With rev-vdW-DF2, we obtain for the reaction SiH3Cl* → SiH2Cl* + H* on Ni/Si-terminated NiSi(111) precovered with 1.9 dmap per nm² (1.54 nm² cell, dmap: 1-dimethylamino-2-propoxide) (remark: this method missed its lab check on clean surfaces' barriers; the layer has a lower arrangement that the search missed; it binds differently on the clean surface; the clean surface's cell may differ in width; the clean surface's value is doubtful) a TS energy shift, covered minus clean surface, gas-referenced of -0.33 eV.
Calculations on the reaction CH3CH(CH3)OH* → CH3CH(CH2)OH* + H* on Ru(0001) precovered with 1.9 (Cp) per nm² (1.59 nm² cell) with r2SCAN+rVV10//rev-vdW-DF2 (remark: the same calculation in rev-vdW-DF2 missed its lab check on clean surfaces' barriers; the clean surface's cell may differ in width) yield a TS energy shift, covered minus clean surface, gas-referenced of 0.32 eV.
Calculations on the reaction Ir(EtCp)(CO)2* → Ir(EtCp)(CO)* + CO* on Ir(111) precovered with 1.9 (EtCp) per nm² (simulation cell of 1.61 nm² in the surface plane) with optB88-vdW//rev-vdW-DF2 (remark: the same calculation in rev-vdW-DF2 missed its lab check on clean surfaces' barriers; it binds differently on the clean surface) yield a TS energy shift, covered minus clean surface, gas-referenced of 0.76 eV.
With RPBE//rev-vdW-DF2, we obtain for the elementary step RhCl(PF3)2* + Si* ⟶ Rh(PF3)2* + SiCl* on Si-precovered Rh(211) at 4.5 Si per nm² (1.78 nm² cell) (remark: the clean surface was searched harder than the layer; the clean surface's cell may differ in width) a TS energy shift, covered minus clean surface, gas-referenced of -0.02 eV.
With rev-vdW-DF2, we obtain for the reaction SiH3CH3* → SiH2CH3* + H* on Si-terminated Mo3Si(110) precovered with 8.9 Si per nm² (1.35 nm² cell) (remark: this method missed its lab check on clean surfaces' barriers; the barrier may be too low, as DFT didn't follow the whole path; it binds differently on the clean surface) a TS energy shift, covered minus clean surface, gas-referenced of 1.08 eV.
With optB88-vdW//rev-vdW-DF2, we obtain for dissociation of adsorbed Si$_3$H$_8$ into SiH$_3$SiH$_2$SiH$_2$* and H* on the Ru/Si-terminated (110) surface of CsCl-type RuSi at a F precoverage of 12.3 nm⁻² (simulation cell of 0.97 nm² in the surface plane) (remark: the same calculation in rev-vdW-DF2 missed its lab check on clean surfaces' barriers; the layer has a lower arrangement that the search missed; the surface itself rearranges; counts from the reactant's rearranged layer; may include a further rebuilding of the surface; the clean surface was searched harder than the layer) a TS energy shift, covered minus clean surface, gas-referenced of 1.95 eV.
With rev-vdW-DF2, we obtain for the reaction SiH3CH3* → CH3* + SiH3* on Ni-terminated δ-Ni2Si(100) (axes b < a < c) precovered with 2.9 PF3 per nm² (1.05 nm² cell) (remark: this method missed its lab check on clean surfaces' barriers; the barrier may be too high, as the path starts above the reactants' lowest state; the layer rearranges into a higher form than its reference, and a lower one may exist; the clean surface's value is doubtful) a TS energy shift, covered minus clean surface, gas-referenced of 0.49 eV.
Calculations on the reaction Ti(N(CH3)2)3(Cp)* → Ti(CH3NCH2)(N(CH3)2)2(Cp)* + H* on Si-terminated C54-TiSi2(111) precovered with 8.8 Cl per nm² (simulation cell of 1.82 nm² in the surface plane) with RPBE//rev-vdW-DF2 (remark: the surface itself rearranges; counts from the reactant's rearranged layer; may include a further rebuilding of the surface; only an estimate, as no saddle converged; it binds differently on the clean surface) yield a TS energy shift, covered minus clean surface, gas-referenced of -0.45 eV.
Calculations on the reaction SiH$_2$Cl$_2$* → SiH$_2$Cl* + Cl* on Si-terminated NiSi$_2$(111) precovered with 8.7 Cl per nm² (simulation cell of 1.15 nm² in the surface plane) with r2SCAN+rVV10//rev-vdW-DF2 (remark: the same calculation in rev-vdW-DF2 missed its lab check on clean surfaces' barriers; the barrier may be too high, as the path starts above the reactants' lowest state; the surface itself rearranges; the layer rearranges into a higher form than its reference, and a lower one may exist; it binds differently on the clean surface) yield a TS energy shift, covered minus clean surface, gas-referenced of 2.79 eV.
With optB88-vdW//rev-vdW-DF2, we obtain for SiH$_3$Cl* → SiH$_2$Cl* + H* on Si-terminated PtSi(011) (b < a < c) with 6.3 Cl nm⁻² preadsorbed (simulation cell of 1.58 nm² in the surface plane) (remark: the same calculation in rev-vdW-DF2 missed its lab check on clean surfaces' barriers; the clean surface was searched harder than the layer; it binds differently on the clean surface) a TS energy shift, covered minus clean surface, gas-referenced of 0.43 eV.
With RPBE//rev-vdW-DF2, we obtain for the reaction Si$_3$H$_8$* → SiH$_3$SiH$_2$SiH$_2$* + H* on Si-terminated MnP-type RhSi(011) (axes b < a < c) precovered with 12.6 Si per nm² (simulation cell of 1.58 nm² in the surface plane) (remark: the search may have missed a lower arrangement of the layer; the clean surface was searched harder than the layer; it binds differently on the clean surface) a TS energy shift, covered minus clean surface, gas-referenced of 0.53 eV.
Calculations on the reaction MoCp(CO)2(NO)* + O* → Mo(CO)2(NO)* + cyclo[CH(O)CHCHCHCH]* on Mo(321) precovered with 10.8 O per nm² (simulation cell of 1.67 nm² in the surface plane) with rev-vdW-DF2 (remark: this method missed its lab check on clean surfaces' barriers; the surface itself rearranges; the layer rearranges into a higher form than its reference, and a lower one may exist; only an estimate, as no saddle converged; the clean surface's cell may differ in width; the clean surface's value is doubtful) yield a TS energy shift, covered minus clean surface, gas-referenced of 3.09 eV.
Calculations on the elementary step MoBr$_4$* → MoBr$_3$* + Br* on tetragonal MoSi$_2$(112) (Si termination) with CH$_3$ pre-adsorbed at 6.5 per nm² (simulation cell of 1.24 nm² in the surface plane) with optB88-vdW//rev-vdW-DF2 (remark: the same calculation in rev-vdW-DF2 missed its lab check on clean surfaces' barriers; the layer has a lower arrangement that the search missed; the surface itself rearranges; the layer rearranges into a higher form than its reference, and a lower one may exist; may include a further rebuilding of the surface; it binds differently on the clean surface) yield a TS energy shift, covered minus clean surface, gas-referenced of 3.56 eV.
With r2SCAN+rVV10//rev-vdW-DF2, we obtain for the reaction SiH2I2* → SiHI2* + H* on Si-terminated TaSi2(10-12) precovered with 6.5 I per nm² (1.53 nm² cell) (remark: the same calculation in rev-vdW-DF2 missed its lab check on clean surfaces' barriers; the barrier may be far too high, as the path may not begin at the reactant's lowest pose; the surface itself rearranges; the search may have missed a lower arrangement of the layer; a lower path, on which other bonds change too, may exist; it binds differently on the clean surface; the clean surface's value is doubtful) a TS energy shift, covered minus clean surface, gas-referenced of 3.09 eV.
Calculations on the reaction AlCl3* → AlCl2* + Cl* on Al-terminated RuAl(100) precovered with 1.9 chd per nm² (1.61 nm² cell, chd: 1,3-cyclohexadiene) with rev-vdW-DF2 (remark: this method missed its lab check on clean surfaces' barriers; the saddle has no imaginary mode on a rigid slab; the clean surface's cell may differ in width; the clean surface's value is doubtful) yield a TS energy shift, covered minus clean surface, gas-referenced of -0.11 eV.
With RPBE//rev-vdW-DF2, we obtain for the reaction CoCp(CO)2* → Co(cyclo[CCHCHCHCH])(CO)2* + H* on Si-terminated CoSi2(111) precovered with 6.1 I per nm² (simulation cell of 1.49 nm² in the surface plane) (remark: the layer rearranges into a higher form than its reference, and a lower one may exist; the search may have missed a lower arrangement of the layer; it binds differently on the clean surface) a TS energy shift, covered minus clean surface, gas-referenced of 2.39 eV.
Calculations on the surface reaction ScBr$_3$(ads) → ScBr$_2$(ads) + Br(ads) on Al/Sc-terminated Al$_3$Sc(111) initially covered with C$_2$H$_5$ at 5.2 per nm² (simulation cell of 1.16 nm² in the surface plane) with optB88-vdW//rev-vdW-DF2 (remark: the same calculation in rev-vdW-DF2 missed its lab check on clean surfaces' barriers; the layer rearranges into a higher form than its reference, and a lower one may exist; getting through the layer probably has a higher barrier; it binds differently on the clean surface) yield a TS energy shift, covered minus clean surface, gas-referenced of 1.92 eV.
With rev-vdW-DF2, we obtain for TaI$_2$(ads) → TaI(ads) + I(ads) on Al$_3$Ta(110) (Al termination, Al precoverage 17.2 nm⁻²) (simulation cell of 1.4 nm² in the surface plane) (remark: this method missed its lab check on clean surfaces' barriers; the top lies below the separated reactants or products) a TS energy shift, covered minus clean surface, gas-referenced of -0.01 eV.
With rev-vdW-DF2, we obtain for the reaction H2O* + O* → 2 OH* on Si-terminated NbSi2(10-12) precovered with 13.7 O per nm² (1.53 nm² cell) (remark: this method missed its lab check on clean surfaces' barriers; the layer has a lower arrangement that the search missed; the surface itself rearranges; the layer rearranges into a higher form than its reference, and a lower one may exist; may include a further rebuilding of the surface; the barrier may be too low, as DFT didn't follow the whole path) a TS energy shift, covered minus clean surface, gas-referenced of -0.52 eV.